First-principles data

Within GGA-PBEsol, Ti3AuZn2 (P4mm) is found to have a C33 of 153.8 GPa, a C44 of 96.48 GPa, a Drude ħω_p (rms average over x, y and z) of 2.369 eV, an ab-plane unscreened plasma frequency of 2.865 eV, a ħω_p,c of 0.649 eV and an orientationally averaged ρλ figure of merit of 24.07 10⁻¹⁶ Ω m².

Within GGA-PBEsol, In2 Rh2 Sn1 (P-3m1) is found to have a C33 of 230.4 GPa, a C44 of 53.26 GPa, a Poisson's ratio ν_H in the Hill approximation of 0.325, a polycrystalline longitudinal sound velocity of 4.637 km/s, a speed of sound (shear waves, polycrystal) of 2.361 km/s and an elastic Debye temperature θ_D of 296.1 K.

Within GGA-PBEsol, Mo3 N5 Ta2 (P-6m2) is found to have a C33 of 760.2 GPa, a C44 of 156.7 GPa, a Poisson's ratio ν_H in the Hill approximation of 0.269, a polycrystalline longitudinal sound velocity of 7.357 km/s, a speed of sound (shear waves, polycrystal) of 4.135 km/s and an elastic Debye temperature θ_D of 631.5 K.

Cd1 F6 Si1 (R-3) was studied in GGA-PBEsol, where its C33 equals 68.23 GPa, its C44 equals 38.61 GPa, its Poisson's ratio ν_H in the Hill approximation equals 0.151, its polycrystalline longitudinal sound velocity equals 3.567 km/s, its speed of sound (shear waves, polycrystal) equals 2.287 km/s and its elastic Debye temperature θ_D equals 321.5 K.

Si3GeSn2 (I-4m2) was studied in GGA-PBEsol, where its C33 equals 109.1 GPa, its C44 equals 52.27 GPa, its Poisson's ratio ν_H in the Hill approximation equals 0.237, its theoretical Vickers hardness (H_v, empirical model) equals 6.446 GPa, its polycrystalline longitudinal sound velocity equals 5.322 km/s and its speed of sound (shear waves, polycrystal) equals 3.123 km/s.

Within GGA-PBEsol, Cd3 Se2 Te2 Zn1 (P3m1) is found to have a C33 of 83.44 GPa, a C44 of 13.73 GPa, a Poisson's ratio ν_H in the Hill approximation of 0.347, a polycrystalline longitudinal sound velocity of 3.486 km/s, a speed of sound (shear waves, polycrystal) of 1.687 km/s and an elastic Debye temperature θ_D of 182.6 K.

Within WC, Hf1 In2 Zn1 (P4/mmm) is found to have a C33 of 162.6 GPa, a C44 of 54.86 GPa, a Poisson's ratio ν_H in the Hill approximation of 0.274, a polycrystalline longitudinal sound velocity of 4.117 km/s, a speed of sound (shear waves, polycrystal) of 2.298 km/s and an elastic Debye temperature θ_D of 283.4 K.

Within GGA-PBEsol, Cs3 O8 Ta1 (I-42m) is found to have a C33 of 41.55 GPa, a C44 of 8.36 GPa, a Poisson's ratio ν_H in the Hill approximation of 0.327, a polycrystalline longitudinal sound velocity of 2.956 km/s, a speed of sound (shear waves, polycrystal) of 1.500 km/s and an elastic Debye temperature θ_D of 189.0 K.

Within GGA-PBEsol, C2 In1 Nb4 S1 (P-6m2) is found to have a C33 of 307.5 GPa, a C44 of 127.0 GPa, a Poisson's ratio ν_H in the Hill approximation of 0.256, a polycrystalline longitudinal sound velocity of 6.565 km/s, a speed of sound (shear waves, polycrystal) of 3.760 km/s and an elastic Debye temperature θ_D of 510.9 K.

Within r²SCAN, Mg1 Mo1 Rh2 (P4/mmm) is found to have a C33 of 218.2 GPa, a C44 of 120.3 GPa, a Poisson's ratio ν_H in the Hill approximation of 0.270, a polycrystalline longitudinal sound velocity of 5.777 km/s, a speed of sound (shear waves, polycrystal) of 3.243 km/s and an elastic Debye temperature θ_D of 438.7 K.

Al3 Co1 Ru2 (P4/mmm) was studied in r²SCAN, where its C33 equals 353.3 GPa, its C44 equals 135.6 GPa, its Poisson's ratio ν_H in the Hill approximation equals 0.256, its polycrystalline longitudinal sound velocity equals 7.076 km/s, its speed of sound (shear waves, polycrystal) equals 4.051 km/s and its elastic Debye temperature θ_D equals 574.8 K.

Within GGA-PBEsol, O6 P2 Ra1 (P-31m) is found to have a C33 of 235.5 GPa, a C44 of 46.94 GPa, a Poisson's ratio ν_H in the Hill approximation of 0.273, a polycrystalline longitudinal sound velocity of 6.456 km/s, a speed of sound (shear waves, polycrystal) of 3.607 km/s and an elastic Debye temperature θ_D of 520.3 K.